Compound; Space group; Case; Method; Remark; Result
Zn2As2O7; C2/c, no. 15; substitutional Si impurity at the As site, Wyckoff site 8f, x = 0.24, y = 0.02, z = 0.54; hybrid DFT (HSE06); further charges may be stable; "acceptor ionization energy (0/−1) 0.87 eV; E_CBM - E(0/−1) 3.33 eV"
CdZn4Se5; R3m; Al on Zn's site, site 3a at 0 0 0.2; r2SCAN with HSE06 band edges; -; "E(+1/0) - E_VBM 1.89 eV; donor ionization energy (+1/0) 0.02 eV"